First-principles data

Formula	Symmetry	Method	Result
SrCa7Mn7TiO23	P1	r2SCAN+U	magnetization 0.63 T; spin polarization of the density of states at the Fermi level 100 %
K4LaPu3O12	I4/mmm, #139	DFT-r2SCAN	magnetization 0.18 T
Ni2CoSb	P4/mmm, #123	DFT-r2SCAN	magnetization 0.45 T; spin polarization of the density of states at the Fermi level 56 %
BiMgRh2O6	R3, #146	DFT-r2SCAN	magnetization 0.061 T; spin polarization of the density of states at the Fermi level 28 %
Cr2TiTe6	C2/m, #12	r2SCAN+rVV10	magnetization 0.25 T; spin polarization of the density of states at the Fermi level 20 %
KPu2I6	P-31m, #162	r2SCAN+U	magnetization 0.29 T
Sr2MnSbO6	I4/m	r2SCAN+U	magnetization 0.37 T
Na3MnBr6	C2/c, #15	r2SCAN+U+rVV10	magnetization 0.16 T
PbGaPuO5	C2/c, #15	DFT-r2SCAN	magnetization 0.29 T
La2CuSi	Amm2, #38	DFT-r2SCAN	magnetization 0.099 T; spin polarization of the density of states at the Fermi level 31 %
Y8IrS3	P63mc, #186	r2SCAN+rVV10	magnetization 0.034 T; spin polarization of the density of states at the Fermi level -35 %
Sr2ZnPtO6	P21/c, #14	DFT-r2SCAN	magnetization 0.19 T; spin polarization of the density of states at the Fermi level -99 %
Cs3CuCl5	I422, #97	r2SCAN+U+rVV10	magnetization 0.039 T
LaTa2Fe3	P4/mmm, #123	DFT-r2SCAN	magnetization 0.18 T; spin polarization of the density of states at the Fermi level -30 %
HfNi14Ga	P4/mmm	DFT-r2SCAN	magnetization 0.47 T; spin polarization of the density of states at the Fermi level -75 %
ZrCo2Al5	I4/mmm, #139	DFT-r2SCAN	magnetization 0.047 T; spin polarization of the density of states at the Fermi level 18 %
CrCo3Ni2	C2/m, #12	DFT-r2SCAN	magnetization 0.51 T; spin polarization of the density of states at the Fermi level -60 %
Nb3Co8Pt	P3m1, #156	DFT-r2SCAN	magnetization 1.05 T; spin polarization of the density of states at the Fermi level -20 %
NiPt2	P21/c, #14	DFT-r2SCAN	magnetization 0.45 T; spin polarization of the density of states at the Fermi level -46 %
CrTiN2	R-3m, #166	DFT-r2SCAN	magnetization 0.65 T; spin polarization of the density of states at the Fermi level -81 %
Li2NpPuBr8	P-1, #2	r2SCAN+rVV10	magnetization 0.29 T
Fe6OF11	Amm2, #38	r2SCAN+U	magnetization 0.054 T
RuP3O9	P21/c, #14	DFT-r2SCAN	magnetization 0.059 T
LaAm4O(BO3)3	Cm, #8	DFT-r2SCAN	magnetization 1.25 T; spin polarization of the density of states at the Fermi level 100 %